First-principles data

The etch step (*Si)2(*SiF)SiF + H2O(g) → (*Si)2SiF(OH) + *SiHF (H2O breaking the Si-Si dimer bond) on Si(100)-(2×1):F with one F per dimer atom (lateral cell size: 1.18 nm²) was studied in transition-state theory on r²SCAN+rVV10 (remark: this method missed its lab check on barriers), where its log₁₀ of the barrier-crossing rate (s⁻¹ per free site) from the gas phase at 25 °C and 1 Torr equals -8.5, its log₁₀ of the barrier-crossing rate (s⁻¹ per free site) from the gas phase at 250 °C and 1 Torr equals -3.8, its log₁₀ of the barrier-crossing rate (s⁻¹ per free site) from the gas phase at 600 °C and 1 Torr equals -1.3, its log₁₀ of the surface reaction rate constant k (s⁻¹) from the adsorbed state at 25 °C equals -6.8, its log₁₀ of the surface reaction rate constant k (s⁻¹) from the adsorbed state at 250 °C equals 1.2 and its log₁₀ of the surface reaction rate constant k (s⁻¹) from the adsorbed state at 600 °C equals 5.4.
Within transition-state theory on r²SCAN+rVV10, the etch step (*O)2SiF2 + H2O(g) → (*O)SiF2(OH) + *OH (H2O breaking the Si-O back bond; once the site has reacted with 1 HF) on α-cristobalite SiO2(101) slab terminated with F at an areal density of 4.9 nm⁻² (lateral cell size: 1.63 nm²) (remark: this method missed its lab check on barriers; a lower path may exist) is found to have a log₁₀ of the barrier-crossing rate (s⁻¹ per free site) from the gas phase at 25 °C and 1 Torr of -11.3, a log₁₀ of the barrier-crossing rate (s⁻¹ per free site) from the gas phase at 250 °C and 1 Torr of -5.6, a log₁₀ of the barrier-crossing rate (s⁻¹ per free site) from the gas phase at 600 °C and 1 Torr of -2.4, a log₁₀ of the surface reaction rate constant k (s⁻¹) from the adsorbed state at 25 °C of -6.4, a log₁₀ of the surface reaction rate constant k (s⁻¹) from the adsorbed state at 250 °C of 1.1 and a log₁₀ of the surface reaction rate constant k (s⁻¹) from the adsorbed state at 600 °C of 5.1.
Within transition-state theory on RPBE//r²SCAN+rVV10, the reaction Si2H6(g) → SiH3* + SiH3* (dissociative adsorption; the two halves go to neighbouring atoms of two dimers in one row) at whichever two nearby dimer atoms give the lowest path (bare Ge and bare Ge) on clean Si(001)-2×1 covered by a two-atomic-layer Ge overlayer (2.36 nm² simulation cell) (remark: r2SCAN+rVV10 missed its lab check on barriers) is found to have a log10 r (r in s⁻¹ per free site), from the gas phase at 1 Torr and 400 °C of -7.7, a log10 r (r in s⁻¹ per free site), from the gas phase at 1 Torr and 600 °C of -5.6, a log10 r (r in s⁻¹ per free site), from the gas phase at 1 Torr and 800 °C of -4.2 and a log10 r (r in s⁻¹ per free site), from the gas phase at 1 Torr and 1000 °C of -3.2.